Simulation summary

| crystal | space group | case | method | result | observed |
|---|---|---|---|---|---|
| rhombohedral Pb₄SnS₂Se₃ | R-3m | (11-20) surface plane, 8.6 Å film | GGA-PBE | theoretical bandgap energy 1.0 eV | - |
| trigonal ordered Mg₀.₅Cd₀.₅Se | P3m1 | - | LAK | V/N 29 Å³ per atom | - |
| wurtzite SiC | - | substitutional Ge impurity at the C site (Ge_C), 1 in 18 | HSE06@PBE | theoretical largest eigenvalue gap in the neighborhood of the Fermi level 2.490 eV; theoretical energy separation between the highest filled and lowest empty states 2.490 eV | undoped SiC (2H, P63mc): band gap 3.2 eV |
| rhombohedral YSc₂AlN₄ | R3m | neutral O interstitial (Oᵢ), 32-atom cell | vdW-DF2 | theoretical largest eigenvalue gap in the neighborhood of the Fermi level 0.286 eV; theoretical energy separation between the highest filled and lowest empty states 0.286 eV | - |